Calculated properties

Crystal	Theory	Energy barrier for the surface reaction from the adsorbed initial state [eV]
decomposition of adsorbed CCHCHCHCCHO to adsorbed CCHCHCHC and adsorbed HCO on the Ir(211) surface	RPBE//rev-vdW-DF2	0.17